DFT results

formula & system & functional & remark & integrated IR absorption intensity per cell, summed over both in-plane polarisations [km/mol] \\
\hline
hydroxylated (101) face of α-cristobalite SiO$_2$ with 4.9 OH nm⁻² present as single silanols & band of the antisymmetric deformation of CH3 bonded to Si (4 modes per cell) at the reacting site after the step O-H* + SiMe3(NC4H8) → O-SiMe2(NC4H8)* + CH4, in-plane cell area of 1.6 nm² & DFT-PBEsol & not checked against measurements; the product may have lower forms; rough, from few k-points & 8.4 \\